isolated Ta(ads) at step B (triangular microfacet) of Hf(0001) / PBEsol (remark: the same calculation in r2SCAN+rVV10 missed its lab check on barriers; the search for paths was incomplete; the adatom is metastable, as it's lower once it enters or rearranges the surface; a saddle lies slightly off the traced path) / edge-diffusion activation barrier at the lower step edge (hop mechanism) 0.176 eV / step-descent barrier by hopping, from the upper step edge 1.461 eV / descent saddle-point energy for the exchange mechanism, relative to the upper-edge adsorption site 0.026 eV